Calculated properties

Compound & Symmetry & System & Theory & Result \\
\hline
Hf2ReB2 & P4/mbm & - & r2SCAN meta-GGA & root-mean-square band velocity at E$_{F}$ 6.01 10⁵ m/s; plasma frequency ω$_{p}$ along a 3.00 eV; plasma frequency along the b axis 3.00 eV; ω$_{p}$,c 5.41 eV \\
Na5Cd12In12 & I-43m & - & r2SCAN meta-GGA & spectral width of the hyperbolic region 0.00 eV; CIE 1976 a,b chroma 0.0; L* 92; color coordinate a* 0.00; b* value 0.0; lowest plasma energy ħω_p over all polarisations 3.51 eV \\
cubic Al$_{3}$Ba$_{2}$Ga$_{3}$O$_{12}$Sr$_{2}$Te & P23 & - & HSE06 hybrid DFT & theoretical direct gap E$_{g}$^dir 3.39 eV; theoretical E$_{gap}$ with SO coupling 3.19 eV \\
tetragonal palladium chromium niobium oxide PdCrNbO$_{6}$ & P-42$_{1}$m & - & r2SCAN meta-GGA & compression modulus 226 GPa \\
monoclinic Hg$_{2}$NbO$_{6}$Sb & C2 & - & r²SCAN with independent particles and HSE06's gap, at 589 nm & double refraction at 589 nm (if that is longer than the direct-gap wavelength) 0.392; sub-direct-gap refractive index n(589 nm) 2.15 \\
rhombohedral rubidium beryllium phosphide Rb$_{4}$BeP$_{2}$ & R-3m & - & r²SCAN+rVV10 & volumetric mass density 2.77 g/cm³; formation energy with respect to competing phases -62 meV/atom; cohesive energy (E$_{coh}$) 2.53 eV per atom \\
hexagonal lithium beryllium phosphide LiBeP & P6$_{3}$mc & - & r2SCAN meta-GGA & net spin moment 0.0 μB/atom \\
rhombohedral thallium molybdenum oxide Tl$_{2}$Mo$_{4}$O$_{13}$ & R3 & temperature: 300 & Boltzmann equation in r²SCAN+U & r2SCAN+U BTE mode-averaged phonon linewidth normalized by frequency at room temperature 8.70 % \\